When a film of YScO₃(001) on ZnSe(110) is calculated with r²SCAN+rVV10, the work of separation is 1.30 J m-2, the shortest distance across the interface is 1.95 angstrom and the interface dipole barrier is -0.794 eV. When a film of MgS(100) on ZnAs(001), lattice match 2 is calculated with r²SCAN+rVV10, the work of separation is 0.496 J m-2, the shortest distance across the interface is 2.50 angstrom and the interface dipole barrier is -1.22 eV. When a film of BaAg₅(0001) on SrCl₂(111) is calculated with r²SCAN+rVV10 (remark: this method failed a lab check: work of separation), the work of separation is 0.344 J m-2. We ran r²SCAN+rVV10 on Fm-3m MgS(100) on F-43m BeSe(100) and found that its work of separation is 0.994 J m-2, its shortest distance across the interface is 2.10 angstrom and its interface dipole barrier is -1.06 eV. When a film of SrO(100) on TlSe(110) is calculated with r²SCAN+rVV10, the work of separation is 0.358 J m-2, the shortest distance across the interface is 2.73 angstrom and the interface dipole barrier is -0.868 eV. When Fm-3m Co(110) on P21/c HfO2(10-1) is calculated with r²SCAN+rVV10 (remark: this method failed a lab check: work of separation), the work of separation is 2.10 J m-2. We ran r²SCAN+rVV10 on a film of KF(100) on MgBr₂(0001) and found that its work of separation is 0.170 J m-2, its shortest distance across the interface is 3.34 angstrom and its interface dipole barrier is -0.0712 eV. When a film of hexagonal Co(0001) on cubic ZnS(111)A is calculated with r²SCAN+rVV10 (remark: this method failed a lab check: work of separation), the work of separation is 1.66 J m-2.